Simulation summary

Within DFT (r2SCAN), SnMg2SiN4 in I-42m, #121 is found to have a rms displacement at 298 K (Mg, c) of 0.066 Å, a rms displacement at 298 K (Mg, perpendicular to c) of 0.070 Å, a rms displacement at 298 K (Sn, c) of 0.062 Å, a rms displacement at 298 K (Sn, perpendicular to c) of 0.059 Å, a rms displacement at 298 K (Si, c) of 0.057 Å and a rms displacement at 298 K (Si, perpendicular to c) of 0.056 Å.

alpha-AlLiO2 in R-3m, #166 was studied in DFT (r2SCAN), where its rms displacement at 298 K (Li, c) equals 0.095 Å, its rms displacement at 298 K (Li, perpendicular to c) equals 0.110 Å, its rms displacement at 298 K (Al, c) equals 0.063 Å, its rms displacement at 298 K (Al, perpendicular to c) equals 0.052 Å, its rms displacement at 298 K (O, c) equals 0.064 Å and its rms displacement at 298 K (O, perpendicular to c) equals 0.059 Å.

NaOsO3 in Pnma was studied in DFT (r2SCAN), where its rms displacement at 298 K (Na, a) equals 0.103 Å, its rms displacement at 298 K (Na, b) equals 0.103 Å, its rms displacement at 298 K (Na, c) equals 0.096 Å, its rms displacement at 298 K (Os, a) equals 0.046 Å, its rms displacement at 298 K (Os, b) equals 0.048 Å and its rms displacement at 298 K (Os, c) equals 0.046 Å.

Within r²SCAN+U, VLaO3 in P21/c, #14 is found to have a rms displacement at 298 K (La, a) of 0.072 Å, a rms displacement at 298 K (La, b) of 0.079 Å, a rms displacement at 298 K (La, c) of 0.071 Å, a rms displacement at 298 K (V, a) of 0.059 Å, a rms displacement at 298 K (V, b) of 0.063 Å and a rms displacement at 298 K (V, c) of 0.057 Å.

CrFeO3 in R-3, #148 was studied in r²SCAN+U, where its rms displacement at 298 K (Fe, c) equals 0.064 Å, its rms displacement at 298 K (Fe, perpendicular to c) equals 0.061 Å, its rms displacement at 298 K (Cr, c) equals 0.056 Å, its rms displacement at 298 K (Cr, perpendicular to c) equals 0.053 Å, its rms displacement at 298 K (O, c) equals 0.070 Å and its rms displacement at 298 K (O, perpendicular to c) equals 0.065 Å.

Within DFT (r2SCAN), BeCdSe2 in Pna21, #33 is found to have a rms displacement at 298 K (Se, a) of 0.098 Å, a rms displacement at 298 K (Se, b) of 0.094 Å and a rms displacement at 298 K (Se, c) of 0.093 Å.

IrBa3LiO6 in C2/c, #15 was studied in DFT (r2SCAN), where its rms displacement at 298 K (Ir, a) equals 0.066 Å, its rms displacement at 298 K (Ir, b) equals 0.063 Å, its rms displacement at 298 K (Ir, c) equals 0.063 Å, its rms displacement at 298 K (O, a) equals 0.097 Å, its rms displacement at 298 K (O, b) equals 0.095 Å and its rms displacement at 298 K (O, c) equals 0.095 Å.

GaV3C2 in P63/mmc, #194 was studied in DFT (r2SCAN), where its rms displacement at 298 K (V, c) equals 0.052 Å, its rms displacement at 298 K (V, perpendicular to c) equals 0.051 Å, its rms displacement at 298 K (Ga, c) equals 0.057 Å, its rms displacement at 298 K (Ga, perpendicular to c) equals 0.084 Å, its rms displacement at 298 K (C, c) equals 0.060 Å and its rms displacement at 298 K (C, perpendicular to c) equals 0.056 Å.

ZrCu2TeSeS in C2/m, #12 was studied in DFT (r2SCAN), where its rms displacement at 298 K (Cu, a) equals 0.121 Å, its rms displacement at 298 K (Cu, b) equals 0.119 Å, its rms displacement at 298 K (Cu, c) equals 0.121 Å, its rms displacement at 298 K (Zr, a) equals 0.090 Å, its rms displacement at 298 K (Zr, b) equals 0.091 Å and its rms displacement at 298 K (Zr, c) equals 0.098 Å.

Within DFT (r2SCAN), ZrAlCuS4 in Imma, #74 is found to have a rms displacement at 298 K (Cu, a) of 0.106 Å, a rms displacement at 298 K (Cu, b) of 0.112 Å, a rms displacement at 298 K (Cu, c) of 0.112 Å, a rms displacement at 298 K (Al, a) of 0.089 Å, a rms displacement at 298 K (Al, b) of 0.096 Å and a rms displacement at 298 K (Al, c) of 0.111 Å.

Cr2O5 in Pmmn, #59 was studied in r²SCAN+U+rVV10, where its rms displacement at 298 K (Cr, a) equals 0.066 Å, its rms displacement at 298 K (Cr, b) equals 0.067 Å, its rms displacement at 298 K (Cr, c) equals 0.112 Å, its rms displacement at 298 K (O, a) equals 0.107 Å, its rms displacement at 298 K (O, b) equals 0.100 Å and its rms displacement at 298 K (O, c) equals 0.131 Å.

IrSbP in P21/c, #14 was studied in DFT (r2SCAN), where its rms displacement at 298 K (Ir, a) equals 0.050 Å, its rms displacement at 298 K (Ir, b) equals 0.050 Å, its rms displacement at 298 K (Ir, c) equals 0.050 Å, its rms displacement at 298 K (Sb, a) equals 0.058 Å, its rms displacement at 298 K (Sb, b) equals 0.056 Å and its rms displacement at 298 K (Sb, c) equals 0.058 Å.

SrO2H2 in Pnma, #62 was studied in DFT (r2SCAN), where its rms displacement at 298 K (H, a) equals 0.144 Å, its rms displacement at 298 K (H, b) equals 0.225 Å and its rms displacement at 298 K (H, c) equals 0.172 Å.

SrGeSeO6 in P312 was studied in DFT (r2SCAN), where its rms displacement at 298 K (Sr, c) equals 0.070 Å, its rms displacement at 298 K (Sr, perpendicular to c) equals 0.089 Å, its rms displacement at 298 K (Ge, c) equals 0.076 Å, its rms displacement at 298 K (Ge, perpendicular to c) equals 0.058 Å, its rms displacement at 298 K (Se, c) equals 0.069 Å and its rms displacement at 298 K (Se, perpendicular to c) equals 0.055 Å.

ScSmSi in I4/mmm, #139 was studied in DFT (r2SCAN), where its rms displacement at 298 K (Sm, c) equals 0.074 Å, its rms displacement at 298 K (Sm, perpendicular to c) equals 0.083 Å, its rms displacement at 298 K (Sc, c) equals 0.099 Å, its rms displacement at 298 K (Sc, perpendicular to c) equals 0.086 Å, its rms displacement at 298 K (Si, c) equals 0.081 Å and its rms displacement at 298 K (Si, perpendicular to c) equals 0.084 Å.

Within r²SCAN+U, Zn2WO4 in C2/c is found to have a rms displacement at 298 K (Zn, a) of 0.120 Å, a rms displacement at 298 K (Zn, b) of 0.126 Å, a rms displacement at 298 K (Zn, c) of 0.123 Å, a rms displacement at 298 K (W, a) of 0.073 Å, a rms displacement at 298 K (W, b) of 0.066 Å and a rms displacement at 298 K (W, c) of 0.060 Å.

Within DFT (r2SCAN), AgB3O5 in Pna21, #33 is found to have a rms displacement at 298 K (O, a) of 0.071 Å, a rms displacement at 298 K (O, b) of 0.069 Å and a rms displacement at 298 K (O, c) of 0.086 Å.

Within r²SCAN+rVV10, YSbS3 in P21/m is found to have a rms displacement at 298 K (Y, a) of 0.092 Å, a rms displacement at 298 K (Y, b) of 0.080 Å, a rms displacement at 298 K (Y, c) of 0.099 Å, a rms displacement at 298 K (Sb, a) of 0.107 Å, a rms displacement at 298 K (Sb, b) of 0.099 Å and a rms displacement at 298 K (Sb, c) of 0.099 Å.

CaMn2SnO6 in R3 was studied in r²SCAN+U, where its rms displacement at 298 K (Ca, c) equals 0.082 Å, its rms displacement at 298 K (Ca, perpendicular to c) equals 0.078 Å, its rms displacement at 298 K (Mn, c) equals 0.070 Å, its rms displacement at 298 K (Mn, perpendicular to c) equals 0.065 Å, its rms displacement at 298 K (Sn, c) equals 0.065 Å and its rms displacement at 298 K (Sn, perpendicular to c) equals 0.058 Å.

Within r²SCAN+rVV10, MoSeS in P-6m2, #187 is found to have a rms displacement at 298 K (Mo, c) of 0.076 Å, a rms displacement at 298 K (Mo, perpendicular to c) of 0.060 Å, a rms displacement at 298 K (Se, c) of 0.080 Å, a rms displacement at 298 K (Se, perpendicular to c) of 0.071 Å, a rms displacement at 298 K (S, c) of 0.081 Å and a rms displacement at 298 K (S, perpendicular to c) of 0.075 Å.

Within DFT (r2SCAN), GaMg2PN4 in Pmn21, #31 is found to have a rms displacement at 298 K (P, a) of 0.054 Å, a rms displacement at 298 K (P, b) of 0.051 Å, a rms displacement at 298 K (P, c) of 0.052 Å, a rms displacement at 298 K (N, a) of 0.066 Å, a rms displacement at 298 K (N, b) of 0.062 Å and a rms displacement at 298 K (N, c) of 0.065 Å.

Within r²SCAN+rVV10, V4S9Br4 in P4/nmm is found to have a rms displacement at 298 K (V, c) of 0.123 Å, a rms displacement at 298 K (V, perpendicular to c) of 0.107 Å, a rms displacement at 298 K (S, c) of 0.147 Å, a rms displacement at 298 K (S, perpendicular to c) of 0.130 Å, a rms displacement at 298 K (Br, c) of 0.126 Å and a rms displacement at 298 K (Br, perpendicular to c) of 0.136 Å.

Within DFT (r2SCAN), InCd2CuS4 in I-42m, #121 is found to have a rms displacement at 298 K (Cu, c) of 0.139 Å, a rms displacement at 298 K (Cu, perpendicular to c) of 0.138 Å, a rms displacement at 298 K (Cd, c) of 0.121 Å, a rms displacement at 298 K (Cd, perpendicular to c) of 0.126 Å, a rms displacement at 298 K (In, c) of 0.107 Å and a rms displacement at 298 K (In, perpendicular to c) of 0.109 Å.

Within r²SCAN+U, VHfO4 in C2/m, #12 is found to have a rms displacement at 298 K (O, a) of 0.084 Å, a rms displacement at 298 K (O, b) of 0.098 Å and a rms displacement at 298 K (O, c) of 0.082 Å.